Calculated properties

- rock-salt NaCl [Fm-3m], +1.5% biaxial strain in the (001) plane, other dimensions held: DFT-LDA elastic strain energy 2.342 meV per atom, average in-plane stress (tensile positive) 1.136 GPa
- zinc blende cadmium(II) sulfide [F-43m], +1.5% biaxial strain in the (001) plane: GGA-PBE elastic strain energy 1.649 meV per atom, average in-plane stress (tensile positive) 0.694 GPa